First-principles data

Within PBEsol, Si: silicon with 2 Pt and 2 H added, structure 61c3f9 is found to have a relative energy (starting structure = 0) of 0.18 eV.